According to r2SCAN+rVV10 shifted to the HSE06 gap, ordered Mg0.5Zn0.5Se [Cm, no. 8] has a direct absorption onset at α = 1 μm⁻¹ of 3.03 eV, a theoretical absorption onset energy minus bandgap of 0.03 eV, a direct absorption onset at α = 10 μm⁻¹ of 4.07 eV, a direct absorption coefficient at 589 nm of 0.00 per μm and an ideal solar cell efficiency for a 0.5 μm thick absorber with direct absorption only of 4.1 %. According to r2SCAN+U+rVV10 shifted to the HSE06 gap, KSrCoCl5 [C2/c, no. 15] has a direct absorption onset at α = 1 μm⁻¹ of 4.81 eV, a theoretical absorption onset energy minus bandgap of 0.05 eV, a direct absorption onset at α = 10 μm⁻¹ of 5.85 eV, a direct absorption coefficient at 589 nm of 0.00 per μm and an ideal solar cell efficiency for a 0.5 μm thick absorber with direct absorption only of 0.0 %.